First-principles data

## a-InGaZnO4 at a low density of 5.24 g/cm³, Zn atom (neighbours O at 1.93, 1.96, 2.05 and 2.18 Å; nearest metal Ga at 2.78 Å; 3.12 Å from the defect) at interstitial H (charge +1; as a hydroxyl; nearest metals In at 2.6 Å, In at 2.7 Å, Ga at 3.0 Å, Ga at 3.1 Å and Zn at 3.1 Å)
HSE06 on r2SCAN geometries results
remark: such values missed their lab check; a learned potential made the glass
zinc-67 quadrupolar coupling C_Q: -30.6 MHz
EFG asymmetry parameter η: 0.46